Computed values

With DFT-r2SCAN, we obtain for Lu₄CO₃ (Cmmm) (-4.5% biaxial strain in the (001) plane) (remark: doubtful) an energy relative to the unstrained cell of 67.64 meV/atom.
With DFT-r2SCAN, we obtain for LaY2O4 (Cmcm) (+1.5% biaxial strain in the (001) plane) an energy relative to the unstrained cell of 5.593 meV/atom and a mean in-plane stress, positive in tension of 4.012 GPa.